Within r²SCAN, the Te-O pair (Te_Si–O_i) in Si-I (charge 0, Cs symmetry, atom: the defect's O, with 2 Si as neighbours) (remark: a nearby empty level may soften the modes too much) is found to have a single-atom (Einstein) wavenumber (stiffest axis, with all other atoms held) of 1011 cm-1, a single-atom (Einstein) wavenumber (middle axis, with all other atoms held) of 230 cm-1 and a single-atom (Einstein) wavenumber (softest axis, with all other atoms held) of 147 cm-1.
Within r²SCAN, the Be-O pair (Be_Si–O_i) in 4H-SiC [P63mc] (4H polytype, charge -2, Cs symmetry, atom: the defect's Be, with 1 O and 3 C as neighbours) is found to have a single-atom (Einstein) wavenumber (stiffest axis, with all other atoms held) of 819 cm-1, a single-atom (Einstein) wavenumber (middle axis, with all other atoms held) of 567 cm-1 and a single-atom (Einstein) wavenumber (softest axis, with all other atoms held) of 554 cm-1.
Within r²SCAN, the C-H pair (C_O–H_i) in α-quartz SiO2 (charge -1, C1 symmetry, atom: the defect's C, with 1 H and 2 Si as neighbours) is found to have a single-atom (Einstein) wavenumber (stiffest axis, with all other atoms held) of 1089 cm-1, a single-atom (Einstein) wavenumber (middle axis, with all other atoms held) of 1031 cm-1 and a single-atom (Einstein) wavenumber (softest axis, with all other atoms held) of 374 cm-1.